DFT results

r²SCAN+rVV10 predicts that a surface Rh atom (bonded to 9 Rh, and to O of the adsorbate; 0.1 Å above the adsorbate-free surface's top heavy atom; one of 3 alike) beside adsorbed atomic O on clean Rh(111) (θ = 1.01 nm⁻²) has a Rh-Rh bond length (min) of 2.64 Å, a longest Rh–Rh bond length of 2.74 Å and a distance from surface Rh to the bonded O atom of the adsorbate of 1.98 Å.